DFT (PBEsol) run on CaF2-type nickel disilicide, uniaxial ε_[001] = +3.6%, ε⊥ = 0 finished: calculated bandgap energy = 0.00 eV
PBE0@PBE run on gallium(III) sulfide (P61, #169), 2 GPa finished: calculated bandgap energy = 3.78 eV; vs measured: Ga2S3 (α) at ambient pressure: optical gap 3.42 eV (77 K)
PBE+D3(BJ) run on Si2GeO6 (C222, #21), under biaxial strain of +2% in the (001) plane, other dimensions fixed (remark: doubtful) finished: hole effective mass (harmonic mean over directions) = 2.708 m_0
r2SCAN meta-GGA run on alpha-tungsten trioxide (P4/ncc, #130) finished: heat of formation = -2.31 eV atom⁻¹; vs measured: WO3 (monoclinic, P21/c): formation enthalpy -842.7 kJ/mol (298 K)
RPBE run on InGa2AlS6 (R3, #146) (remark: doubtful: it includes the strain energy of another functional's geometry) finished: heat of formation = -0.54 eV atom⁻¹
PET-MAD-S 1.6 (machine-learned potential) run on AuCoAs2 (P-3m1, #164) finished: V/N = 16.7 Å^3/atom
DFT (PBEsol) run on TaW (Cmmm, #65), -1.5% uniaxial deformation along [100] finished: maximum distance from W to its first-shell neighbors = 2.783 angstrom, mean lateral strain ε_lat = 0.504 %
r2SCAN meta-GGA run on IrRh2Co3 (Cm, #8), applied [010]–[001] shear of +6.75% finished: net magnetization = 1.29 μB per atom